{"compound": "the reaction Rh(MeCp)(chd)* → Rh(cyclo[CH2CHCHCHCHCH])(MeCp)* + H* on Rh(211) precovered with 7.3 CO per nm²", "system": "1.78 nm² cell, chd: 1,3-cyclohexadiene", "method": "optB88-vdW//rev-vdW-DF2", "remark": "the same calculation in rev-vdW-DF2 missed its lab check on clean surfaces' barriers; the barrier may be too low, as DFT didn't follow the whole path; the clean surface's value is doubtful", "energy of the transition state less that on the clean surface, both relative to the gas [eV]": 1.24}
{"compound": "hydroxylated m-HfO₂(001) at a bridging OH coverage of 7.6 nm⁻²", "system": "Hf atom (in C4H13HfN2O; bonded to 2 N and O, and to 3 O of the surface) of the adsorbed product of the step O-Hf(NMe2)3* + H2O → O-Hf(NMe2)2(OH)* + HNMe2 (earlier: Hf(NMe2)4 binds at O-H and loses NMe2 as HNMe2), coverage 0.95 × 10¹⁴ cm⁻²", "method": "r2SCAN ΔSCF on r2SCAN+rVV10 geometries", "remark": "its lab check passed, but had no case like this; its calibration, in a metal, may not carry over; the product may have lower forms; less sure for a transition metal in a compound", "core-level Hf 4f7/2 binding energy (from the vacuum level of the adsorbate-free surface, calibrated to one measured line) [eV]": 20.78}
{"compound": "(2×2)-O_fcc/Ir(111) at θ_O = 0.25", "system": "Cl atom (in Cl4Mo; bonded to Mo) of reacted MoCl5 (split into Cl4Mo (on Ir and O) and Cl (on Ir)), coverage 0.98 × 10¹⁴ cm⁻²", "method": "RPBE ΔSCF on r2SCAN+rVV10 geometries", "remark": "not checked against measurements; other products may be lower", "core-level Cl 2p3/2 binding-energy shift (relative to Cl bonded to H in gaseous HCl, after adding the adsorbate-free surface's work function) [eV]": -4.47}
{"compound": "hydroxylated α-Al2O3(1-102), with 4.1 terminal OH and 4.1 bridging OH per nm², after adsorbing 1.6 HCl per nm²", "system": "removal of one surface atom as H2O(g), surface unit cell of 1.22 nm²", "method": "RPBE//r2SCAN+rVV10", "remark": "not checked against measurements; an upper bound; the starting surface has a lower form", "removal energy (at the easiest site found, with any ligands taken from the surface) [eV]": 1.23}
{"compound": "a-InGaZnO (In:Ga:Zn = 5:1:3)", "system": "In atom (bonded to 6 O; 2.61 Å from the defect) at interstitial H (charge -1; as a hydroxyl; nearest metals In at 2.5 Å, In at 2.5 Å, Zn at 2.5 Å, In at 2.6 Å and In at 2.7 Å)", "method": "LAK on r2SCAN geometries", "remark": "such values missed their lab check, which had only other elements; a learned potential made the glass; it may ionize in a larger cell; metals trap two of the electrons, and in HSE06 such forms are almost never as stable as charge +1; includes a lasting rearrangement of the glass", "quadrupole coupling C_Q of ¹¹⁵In [MHz]": 105}
{"compound": "amorphous In-Ga-Zn oxide (In:Ga:Zn = 2:1:3)", "system": "O atom (bonded to 2 In, 1 Ga and 1 Zn; to 2 In and 1 Ga without the defect; 2.52 Å from the defect) at an O vacancy holding one H (charge -1; as H on metal; the missing O was bonded to 2 In and 2 Zn; nearest metals Zn at 1.7 Å, In at 1.8 Å, Zn at 2.0 Å, In at 2.4 Å and In at 3.5 Å)", "method": "DFT-r2SCAN", "remark": "such values missed their lab check; a learned potential made the glass; it may ionize in a larger cell; metals trap two of the electrons, and in HSE06 such forms are almost never as stable as charge +1", "quadrupole coupling C_Q of ¹⁷O [MHz]": -4.16, "field-gradient asymmetry η": 0.62}
{"compound": "indium zinc oxide (amorphous, 1 In per 2 Zn)", "system": "O atom (bonded to 3 In and 1 Zn; 3.23 Å from the defect) at interstitial H (charge +1; as a hydroxyl; nearest metals Zn at 2.4 Å, Zn at 2.5 Å, Zn at 2.6 Å, Zn at 2.7 Å and In at 2.7 Å)", "method": "HSE06 on r2SCAN geometries", "remark": "such values missed their lab check; a learned potential made the glass; the sign means little, as η is near 1", "quadrupole coupling C_Q of ¹⁷O [MHz]": -1.64}
{"compound": "amorphous Ga2O3", "system": "one Ne atom, at one cell's lowest site, centred 2.45 Å from the nearest atom of the undisturbed glass, closest contact Ne to O 2.57 Å, at rest", "method": "r2SCAN+rVV10", "remark": "a learned potential made the glass", "harmonic wavenumber of the guest with the glass held still (highest mode) [cm-1]": 170, "harmonic wavenumber of the guest with the glass held still (2nd highest mode) [cm-1]": 160, "harmonic wavenumber of the guest with the glass held still (3rd highest mode) [cm-1]": 140}